Calculated properties

tetragonal AuCu$_4$Sc$_3$(1 1 3) (P4/mmm)
functional: r2SCAN meta-GGA
specific surface energy: 1.5 J/m²

Ge3Te2O12 (R-3)
functional: HSE06 hybrid DFT
atomic volume: 10 A^3/atom

NaMg14GaS16 (I4/mmm)
functional: HSE06 hybrid DFT
atomic volume: 18 A^3/atom

BiAlO3 (Pcca)
functional: HSE06 hybrid DFT
net magnetization: 0.0 μB per atom

Zn75In4Cr25N104 (P1)
functional: r2SCAN meta-GGA
formation energy per atom: -0.2 eV atom⁻¹

monoclinic MoTa$_2$Rb$_2$TeO$_{12}$ (C2)
functional: HSE06 hybrid DFT
net magnetization: 0.0 μB per atom

rhombohedral Ga$_4$PtKGe$_2$ (R$\bar{3}$m)
functional: r2SCAN+rVV10
formation energy per atom: -0.3 eV atom⁻¹

orthorhombic WTiSc$_2$N$_4$ (Pmmn)
functional: r2SCAN meta-GGA
mass per unit volume: 7.63 g/cm³
E$_{coh}$: 6.71 eV atom⁻¹
N(E$_F$): 0.002 per eV per atom